{"formula": "Cu4CoTa3O12", "sg": "R3", "xc": "r2SCAN+U", "shear modulus [GPa]": 87.7, "modulus of elasticity [GPa]": 228}
{"formula": "Ba3Ge", "sg": "Cmcm", "case": "(021) surface", "xc": "r2SCAN+rVV10", "surface energy γ [J m-2]": 0.44}